amorphous lanthanum aluminum zirconium hafnium oxide (Al/(La+Al+Zr+Hf) = 0.33, Zr/(La+Al+Zr+Hf) = 0.16, Hf/(La+Al+Zr+Hf) = 0.07)
functional: r²SCAN
remark: a learned potential made the glass
ε(0): 20.2

a-Ge–As–Sb–Te (20 at.% Ge, 9 at.% As, 40 at.% Sb and 31 at.% Te)
functional: r²SCAN+rVV10
remark: a learned potential made the glass
mass per unit volume: 5.800 g/cm³
elastic modulus: 30.3 GPa
average number of nearest neighbors per atom: 3.01
mean bond length: 2.764 Å
formation energy per atom (E_form): 0.0839 eV/atom

amorphous Zr58Hf27La15 oxynitride with 28% N
functional: r²SCAN with HSE06's shift
remark: a learned potential made the glass
computed band gap energy by the Tauc method: 3.46 eV
n (λ = 633 nm): 2.375

a-SiON (41.3 at.% Si, 11.2 at.% O and 47.6 at.% N)
functional: r²SCAN with HSE06's shift
remark: a learned potential made the glass
computed band gap energy by the Tauc method: 4.62 eV
n (λ = 633 nm): 1.961

WCu metallic glass (atomic ratio W:Cu = 80:20)
functional: r²SCAN
remark: a learned potential made the glass
mass per unit volume: 17.13 g/cm³
average number of nearest neighbors per atom: 12.6
mean bond length: 2.815 Å
formation energy per atom (E_form): 0.446 eV/atom

a-Ge–Sb–Se (31 at.% Ge, 14 at.% Sb and 55 at.% Se)
functional: r²SCAN with HSE06's shift
remark: a learned potential made the glass; this method failed a lab check: Tauc gap, between like materials
computed band gap energy by the Tauc method: 1.02 eV

amorphous titanium niobium germanium oxide (Nb/(Ti+Nb+Ge) = 0.3, Ge/(Ti+Nb+Ge) = 0.24)
functional: r²SCAN
remark: a learned potential made the glass
ε(0): 17.8

amorphous Si73La15B12 oxide
functional: r²SCAN with HSE06's shift
remark: a learned potential made the glass
n (λ = 633 nm): 1.583

amorphous Hf65Sc35 oxide
functional: r²SCAN+rVV10
remark: a learned potential made the glass
mass per unit volume: 7.638 g/cm³
elastic modulus: 132 GPa
average cation coordination number: 6.09
mean bond length: 2.097 Å
formation energy per atom (E_form): -3.75 eV/atom

amorphous lanthanum scandium aluminum oxide (La0.47Sc0.3Al0.23O1.5)
functional: r²SCAN+rVV10
remark: a learned potential made the glass
mass per unit volume: 5.088 g/cm³
elastic modulus: 100 GPa
average cation coordination number: 5.90
mean bond length: 2.255 Å
formation energy per atom (E_form): -3.63 eV/atom

a-SiON (37.1 at.% Si, 40.3 at.% O and 22.6 at.% N)
functional: r²SCAN
remark: a learned potential made the glass
formation energy per atom (ΔE_f): -2.13 eV/atom

a-SiScON (28.7 at.% Si, 6.7 at.% Sc, 58.8 at.% O and 5.8 at.% N)
functional: r²SCAN
remark: a learned potential made the glass
formation energy per atom (ΔE_f): -2.824 eV/atom

amorphous aluminum magnesium lutetium oxide (Mg/(Al+Mg+Lu) = 0.33, Lu/(Al+Mg+Lu) = 0.1)
functional: r²SCAN with HSE06's shift
remark: a learned potential made the glass
computed band gap energy by the Tauc method: 5.12 eV
n (λ = 633 nm): 1.710

amorphous tantalum silicon zirconium hafnium oxide (Si/(Ta+Si+Zr+Hf) = 0.09, Zr/(Ta+Si+Zr+Hf) = 0.06, Hf/(Ta+Si+Zr+Hf) = 0.05)
functional: r²SCAN
remark: a learned potential made the glass
ε(0): 15.9

Fe–Ti–Hf–B metallic glass (76 at.% Fe, 7 at.% Ti, 5 at.% Hf and 12 at.% B)
functional: r²SCAN
remark: a learned potential made the glass
mass per unit volume: 7.836 g/cm³
average number of nearest neighbors per atom: 12.3
mean bond length: 2.572 Å
formation energy per atom (E_form): 0.00713 eV/atom

amorphous titanium hafnium niobium oxide (Hf/(Ti+Hf+Nb) = 0.19, Nb/(Ti+Hf+Nb) = 0.15)
functional: r²SCAN+rVV10
remark: a learned potential made the glass
mass per unit volume: 5.193 g/cm³
elastic modulus: 121 GPa
average cation coordination number: 5.86
mean bond length: 1.985 Å
formation energy per atom (E_form): -3.30 eV/atom